{"compound": "AuCd", "space_group": "R-3m, no. 166", "method": "r2SCAN meta-GGA", "B_0 [GPa]": 100}
{"compound": "SrMgCu2Zn2", "space_group": "P-3m1, no. 164", "method": "PET-OMat-S (machine-learned potential)", "B_0 [GPa]": 52}
{"compound": "CsRbBr2F2", "space_group": "I4mm", "method": "B3LYP+SOC", "B_0 [GPa]": 15}
{"compound": "Y3In", "space_group": "P4/mmm, no. 123", "method": "DFT (PBEsol)", "B_0 [GPa]": 48}
{"compound": "Ca4GeS5", "space_group": "I4, no. 79", "method": "PET-OMAD-S (machine-learned potential)", "B_0 [GPa]": 57}
{"compound": "Ge3SeS5", "space_group": "P3m1, no. 156", "method": "rVV10", "B_0 [GPa]": 40}
{"compound": "Ba3NiO4", "space_group": "I4/mmm", "method": "PET-MAD-S 1.6 (machine-learned potential)", "B_0 [GPa]": 90}
{"compound": "Al2S2Se", "space_group": "Immm, no. 71", "method": "DFT (PBEsol)", "B_0 [GPa]": 69}
{"compound": "CaIrO3-type magnesium metasilicate", "method": "r2SCAN meta-GGA", "B_0 [GPa]": 227, "measured": "bulk modulus = 248 GPa (post-perovskite, zero-pressure value from equation-of-state fit to high-pressure data, laser-heated diamond anvil cell)"}
{"compound": "Ag2LiGaF6", "space_group": "Fm-3m, no. 225", "method": "SevenNet-0 (machine-learned potential)", "B_0 [GPa]": 59}
{"compound": "ordered Nb3Te0.5Se0.5", "space_group": "Pm-3, no. 200", "method": "HSE12s+SOC", "B_0 [GPa]": 177}
{"compound": "Ti4AgSiN2", "space_group": "P-6m2, no. 187", "method": "PET-OMat-S (machine-learned potential)", "B_0 [GPa]": 149}
{"compound": "Zn3Al2", "space_group": "I4/mmm, no. 139", "method": "DFT (PBEsol)", "B_0 [GPa]": 86}
{"compound": "ordered Mg0.5Zn0.5O", "space_group": "P-4m2, no. 115", "method": "DFT-LDA", "B_0 [GPa]": 145}
{"compound": "MgPb3Ga4O10", "space_group": "P1, no. 1", "method": "SevenNet-0 (machine-learned potential)", "B_0 [GPa]": 53}
{"compound": "Au2AgAl", "space_group": "P4/mmm, no. 123", "method": "HISS", "B_0 [GPa]": 124}
{"compound": "Mg2SnS3", "space_group": "P-3m1, no. 164", "method": "DFT-LDA", "B_0 [GPa]": 77}
{"compound": "Ti3NbC2N2", "space_group": "Cmmm, no. 65", "method": "MACE-MPA-0 (machine-learned potential)", "B_0 [GPa]": 301}
{"compound": "V2Mo3", "space_group": "R-3m, no. 166", "method": "DFT (PBEsol)", "B_0 [GPa]": 248}
{"compound": "MgScPdCu", "space_group": "F-43m, no. 216", "method": "MACE-MPA-0 (machine-learned potential)", "B_0 [GPa]": 77}
{"compound": "Ti3TaNb2Mn3Ru3", "space_group": "Cmm2, no. 35", "method": "DFT (PBEsol)", "B_0 [GPa]": 236}
{"compound": "Bi2OSe2", "space_group": "Cmc21, no. 36", "method": "DFT (PBEsol)", "B_0 [GPa]": 46}
{"compound": "Ti2PdAu3", "space_group": "P4mm, no. 99", "method": "HSE06 hybrid DFT", "B_0 [GPa]": 178}
{"compound": "Sc2O2S", "space_group": "C2/c", "method": "SevenNet-l3i5 (machine-learned potential)", "B_0 [GPa]": 120}